Calculated properties

Q: What does ωB97X-D3(BJ) give for gas-phase Cl2 activation by Rh(CH2CHCH2)(CO)2 through oxidative addition to yield Rh(CH2CHCH2)Cl2(CO)2?
A: The distance between the formerly bonded Cl atoms in the product is 4.69 Å, the Cl–Cl Mayer bond order in the product (cleaved bond) is 0.08, the shorter new Rh-Cl bond length in the product is 2.34 Å, the Rh-Cl Mayer bond order of the shorter new bond in the product is 0.93, the rhodium–chlorine separation, longer new bond in the product is 2.35 Å and the product Rh-Cl Mayer bond order, longer of the new bonds is 0.93.